Simulation summary

Y5Pd2Sb (I4/mcm); DFT-r2SCAN; modulus of rigidity (G): 23.6 GPa; Young's modulus E: 63.7 GPa; Poisson's coefficient ν: 0.35; ρ: 6.29 g/cc; bulk modulus under hydrostatic loading: 70.2 GPa; elastic anisotropy index Aᵁ: 1.3
Hf3Co2Pd2As4 (Pm); DFT-r2SCAN; ⟨q_Bader⟩(Hf): 1.70 e; ⟨q_Bader⟩(Co): -0.21 e; ⟨q_Bader⟩(Pd): -0.52 e; ⟨q_Bader⟩(As): -0.91 e
Tb3SbO7 (Cmcm); DFT-r2SCAN (remark: 4f levels left out); E_above_hull: 0.0 meV atom⁻¹; ρ: 8.03 g/cc; formation energy E_f calculated with spin–orbit coupling (SOC): -3.243 eV per atom
WMo (Imma); DFT-r2SCAN; ⟨q_Bader⟩(W): -0.08 e; ⟨q_Bader⟩(Mo): 0.08 e
Cu2RhSn (P4/mmm); DFT-r2SCAN; imaginary part of the interband dielectric function at 3 eV: 12; imaginary part of the interband dielectric function at 5 eV: 8.4
pyrochlore Hg2Mn2SF6; r2SCAN+U; mean combined spin moment of each Mn atom and the polarization it induces: 5 μB
Y8CuSe7 (Fm-3m); DFT-r2SCAN; reflectivity for light of wavelength 450 nm: 20 %; reflectivity for light of wavelength 550 nm: 27 %; reflectivity for light of wavelength 633 nm: 48 %; reflectivity for light of wavelength 650 nm: 50 %
BaMg2In2 (I4/mmm); DFT-r2SCAN; ρλ product along the least favorable axis: 19.9 ×10⁻¹⁶ Ω m²